First-principles data

Compound	Symmetry	Method	Result
Nb4SiCN2	C2/m	PBEsol	calculated band gap 0.00 eV
WN2 (tungsten dinitride)	No. 194	PET-OMAD-S (machine-learned potential)	shear modulus (Hill average) 216.7 GPa; Young's modulus (Hill average) 540.0 GPa; elastic constant C11 559.3 GPa; elastic constant C12 197.8 GPa; elastic constant C13 204.3 GPa; elastic constant C33 942.3 GPa